DFT results

Compound	Space group	Case	experimental value	Method	Remark	Result
MoPt2Si3	Pmc21	+2% biaxial strain in the (001) plane	-	r²SCAN+rVV10	-	density of states N(E) averaged over approximately EF ± 0.4 eV 0.200 states/eV per atom; E(ε) − E(0) 15.58 meV atom⁻¹; average in-plane stress (tensile positive) 8.241 GPa
ReMoO6	P4/mmm	at 7.5 GPa	-	PBE	-	V/N 13 Å^3/atom
TiNb2TaC4	P2/m	-	-	PBEsol	-	density of states N(E) averaged over approximately EF ± 0.2 eV 0.349 states/eV per atom
B2 ruthenium aluminide	-	-2.4% biaxial strain in the (001) plane	-	r²SCAN	-	frequency of the lowest Γ-point optical mode (negative values denote imaginary frequencies) 337.6 1/cm
aluminum nitride	-	-0.8% uniaxial strain along [11-20]	unstrained AlN (P63mc): electronic permittivity 4.6	PBE	-	ε∞ (isotropic average) 4.517
ordered W0.5Mo0.5O2	P-6m2	-3% biaxial strain in the (0001) plane, other dimensions held	-	PBE+D3(BJ)	without LO-TO splitting	highest optical phonon frequency at Γ 765 1/cm
KRbSeBr6	I-4m2	-	-	B3LYP	-	theoretical VBM–CBM gap 3.0 eV
Cu2ZnSiTe4	I-42m	-	-	rSCAN	doubtful: it includes the strain energy of another functional's geometry	formation energy from the elements -0.2 eV atom⁻¹